Computed values

We ran DFT-r2SCAN on Zn at the Σ5 (310)[001] symmetric tilt grain boundary in fcc Al (one solute atom per 1.01 nm²) (remark: this method missed its lab check) and found that its segregation energy from a substitutional site in bulk Al (negative if bound) (most stable site) is -0.19 eV.